Computed values

orthorhombic Cs3FeO4 [Pnma]; r2SCAN+U; density: 4.83 g cm⁻³; formation energy with respect to competing phases: -8 meV atom⁻¹
rhombohedral LaGa2Si2 [R-3m]; r2SCAN meta-GGA; calculated bandgap energy: 0.00 eV
rhombohedral Li6LuSb3 [R-3m]; r2SCAN meta-GGA; net spin moment: 0.00 Bohr magnetons per atom
tetragonal Ta8W3Re5S2 [P4mm]; r2SCAN+rVV10; density: 16.87 g cm⁻³; formation energy with respect to competing phases: 84 meV atom⁻¹; E_coh: 8.13 eV/atom; electronic density of states at the Fermi level N(E_F): 0.32 per eV per atom
cubic V2SiO4 [Fd-3m]; GGA-PBE; E_form: -2.17 eV/atom
cubic Ba2LaTaO6 [Fm-3m]; r2SCAN meta-GGA; density: 6.97 g cm⁻³; formation energy with respect to competing phases: 24 meV atom⁻¹; E_coh: 6.65 eV/atom
trigonal Li3Sc3Ni2Pb3 [P3m1]; r2SCAN meta-GGA; E_form: -0.39 eV/atom
BeO [Cmc21]; r2SCAN meta-GGA; E_form: -2.97 eV/atom [experiment: BeO (bromellite, P63mc): formation enthalpy = -598.7 kJ/mol (298 K)]
AlCl3 [C2/m]; G0W0 with the Bethe-Salpeter equation (from r2SCAN); calculated E_g^opt (G0W0+BSE): 6.95 eV; lowest direct exciton energy (G0W0+BSE): 7.04 eV; calculated E_b of the optical-gap exciton: 1.41 eV
trigonal LiLaZnAs2 [P3m1]; r2SCAN+rVV10; density: 5.47 g cm⁻³; formation energy with respect to competing phases: 19 meV atom⁻¹; E_coh: 3.81 eV/atom
triclinic LiH5TeO6 [P1]; r2SCAN+rVV10; E_form: -1.23 eV/atom
rhombohedral Mg6Co7 [R-3m]; GGA-PBE; volume: 14.4 Å^3/atom